{"formula": "MgSiB4", "sg": "Cmmm", "xc": "MACE-MPA-0 (machine-learned potential)", "isotropic shear modulus μ (Hill approximation) [GPa]": 72.99, "Young's modulus (Voigt–Reuss–Hill average) [GPa]": 190.9, "ω_max(Γ) of the simulation cell [cm-1]": 765.0, "energy per atom referenced to the P6/mmm atomic arrangement [meV atom⁻¹]": 15.00, "Poisson's ratio (Hill)": 0.308, "polycrystalline longitudinal sound velocity [km/s]": 9.424}
{"formula": "ZrFeH", "sg": "Pmma", "xc": "SevenNet-l3i5 (machine-learned potential)", "isotropic shear modulus μ (Hill approximation) [GPa]": 52.29, "Young's modulus (Voigt–Reuss–Hill average) [GPa]": 143.2, "Poisson's ratio (Hill)": 0.369, "polycrystalline longitudinal sound velocity [km/s]": 5.878, "transverse sound velocity vt of the polycrystalline aggregate [km/s]": 2.677, "Debye temperature from elastic constants [K]": 401.1}
{"formula": "Sc-Ir-Ni-Pt compound Sc2IrNi2Pt", "sg": "C2/c", "xc": "PET-OMat-S (machine-learned potential)", "isotropic shear modulus μ (Hill approximation) [GPa]": 74.43, "Young's modulus (Voigt–Reuss–Hill average) [GPa]": 194.6, "ω_max(Γ) of the simulation cell [cm-1]": 316.9, "energy per atom referenced to the C2/m atomic arrangement [meV atom⁻¹]": 8.111, "Poisson's ratio (Hill)": 0.308, "polycrystalline longitudinal sound velocity [km/s]": 5.011}
{"formula": "thallium erbium vanadium oxide Tl3ErV2O8", "sg": "P-3m1", "xc": "DFT-PBEsol", "isotropic shear modulus μ (Hill approximation) [GPa]": 21.02, "Young's modulus (Voigt–Reuss–Hill average) [GPa]": 55.78, "elastic constant C11 [GPa]": 106.0, "elastic constant C12 [GPa]": 42.53, "elastic constant C13 [GPa]": 26.49, "elastic constant C33 [GPa]": 85.72}
{"formula": "Bi2Ga7P2Sb3", "sg": "R3m", "xc": "PET-OMat-S (machine-learned potential)", "isotropic shear modulus μ (Hill approximation) [GPa]": 26.00, "Young's modulus (Voigt–Reuss–Hill average) [GPa]": 65.46, "elastic constant C11 [GPa]": 82.12, "elastic constant C12 [GPa]": 28.46, "elastic constant C13 [GPa]": 23.33, "elastic constant C33 [GPa]": 92.59}
{"formula": "Ca4Ir2TiPtN4", "sg": "Fmmm", "xc": "PET-OMat-S (machine-learned potential)", "isotropic shear modulus μ (Hill approximation) [GPa]": 59.87, "Young's modulus (Voigt–Reuss–Hill average) [GPa]": 152.0, "Poisson's ratio (Hill)": 0.269, "polycrystalline longitudinal sound velocity [km/s]": 5.187, "transverse sound velocity vt of the polycrystalline aggregate [km/s]": 2.915, "Debye temperature from elastic constants [K]": 378.8}
{"formula": "Ba-Co-Sn compound BaCoSn3", "sg": "I4mm", "xc": "SevenNet-l3i5 (machine-learned potential)", "isotropic shear modulus μ (Hill approximation) [GPa]": 16.78, "Young's modulus (Voigt–Reuss–Hill average) [GPa]": 45.95, "elastic constant C11 [GPa]": 81.02, "elastic constant C12 [GPa]": 40.27, "elastic constant C13 [GPa]": 49.80, "elastic constant C33 [GPa]": 88.38}
{"formula": "lead zirconium nitride PbZrN2", "sg": "R-3m", "xc": "PET-OMAD-S (machine-learned potential)", "isotropic shear modulus μ (Hill approximation) [GPa]": 81.89, "Young's modulus (Voigt–Reuss–Hill average) [GPa]": 208.1, "elastic constant C11 [GPa]": 296.6, "elastic constant C12 [GPa]": 89.57, "elastic constant C13 [GPa]": 83.83, "elastic constant C33 [GPa]": 257.9}
{"formula": "PbB2HfO6", "sg": "R-3", "xc": "MACE-MPA-0 (machine-learned potential)", "isotropic shear modulus μ (Hill approximation) [GPa]": 46.19, "Young's modulus (Voigt–Reuss–Hill average) [GPa]": 120.8, "elastic constant C11 [GPa]": 219.4, "elastic constant C12 [GPa]": 73.96, "elastic constant C13 [GPa]": 70.09, "elastic constant C33 [GPa]": 118.5}
{"formula": "wurtzite gallium antimonide", "experimental value": "GaSb (F-43m): shear modulus = 34 GPa (polycrystal, 298 K); GaSb (zincblende, F-43m): Young's modulus = 88 GPa (isotropic polycrystal average)", "xc": "DFT-PBEsol", "isotropic shear modulus μ (Hill approximation) [GPa]": 30.07, "Young's modulus (Voigt–Reuss–Hill average) [GPa]": 75.34, "elastic constant C11 [GPa]": 95.73, "elastic constant C12 [GPa]": 33.29, "elastic constant C13 [GPa]": 22.66, "elastic constant C33 [GPa]": 108.8}
{"formula": "H2PbS2", "sg": "P-3m1", "xc": "r2SCAN+rVV10", "isotropic shear modulus μ (Hill approximation) [GPa]": 7.22, "Young's modulus (Voigt–Reuss–Hill average) [GPa]": 19.34, "elastic constant C11 [GPa]": 37.09, "elastic constant C12 [GPa]": 24.39, "elastic constant C13 [GPa]": 13.35}
{"formula": "nickel platinum silicide NiPtSi4", "sg": "P21212", "xc": "MACE-MPA-0 (machine-learned potential)", "isotropic shear modulus μ (Hill approximation) [GPa]": 52.46, "Young's modulus (Voigt–Reuss–Hill average) [GPa]": 140.5, "Poisson's ratio (Hill)": 0.339, "polycrystalline longitudinal sound velocity [km/s]": 5.685, "transverse sound velocity vt of the polycrystalline aggregate [km/s]": 2.805, "Debye temperature from elastic constants [K]": 378.5}
{"formula": "HfSc5Ru8In2", "sg": "P2/m", "xc": "MACE-MPA-0 (machine-learned potential)", "isotropic shear modulus μ (Hill approximation) [GPa]": 65.33, "Young's modulus (Voigt–Reuss–Hill average) [GPa]": 170.2, "Poisson's ratio (Hill)": 0.303, "polycrystalline longitudinal sound velocity [km/s]": 5.079, "transverse sound velocity vt of the polycrystalline aggregate [km/s]": 2.702, "Debye temperature from elastic constants [K]": 351.5}
{"formula": "W-Co-Ni compound W3CoNi4", "sg": "P4/mmm", "xc": "PET-OMat-S (machine-learned potential)", "isotropic shear modulus μ (Hill approximation) [GPa]": 80.06, "Young's modulus (Voigt–Reuss–Hill average) [GPa]": 214.6, "elastic constant C11 [GPa]": 378.4, "elastic constant C12 [GPa]": 111.9, "elastic constant C13 [GPa]": 194.5, "elastic constant C33 [GPa]": 261.2}
{"formula": "Re-Fe compound Re7Fe", "sg": "Fm-3m", "xc": "MACE-MPA-0 (machine-learned potential)", "isotropic shear modulus μ (Hill approximation) [GPa]": 122.8, "Young's modulus (Voigt–Reuss–Hill average) [GPa]": 324.7, "elastic constant C11 [GPa]": 438.9, "elastic constant C12 [GPa]": 236.7, "elastic constant C44 [GPa]": 139.8, "Poisson's ratio (Hill)": 0.322}
{"formula": "rubidium vanadium nitride RbVN2", "sg": "Fd-3m", "xc": "DFT-r2SCAN", "isotropic shear modulus μ (Hill approximation) [GPa]": 42.03, "Young's modulus (Voigt–Reuss–Hill average) [GPa]": 112.3, "elastic constant C11 [GPa]": 149.1, "elastic constant C12 [GPa]": 97.20, "elastic constant C44 [GPa]": 58.10}